When a vacant gallium site neighboring calcium at the gallium position in β-Ga2O3 [C2/m, No. 12] is calculated with DFT-r2SCAN (remark: Ca_Ga–v_Ga(-3) may not be converged; Ca_Ga–v_Ga can rearrange into a lower defect), the ε(-/3-) − E_v is 1.53 eV.